First-principles data

alpha-Al2O3 (R-3c), Ag on Al's site, charge -1, spin 1/2, about C1 symmetry
functional: DD-PBE0 on HSE06 geometries
total net spin on silver atoms: 0.57 electrons
total net spin on aluminum atoms: -0.01 electrons
total net spin on oxygen atoms: 0.44 electrons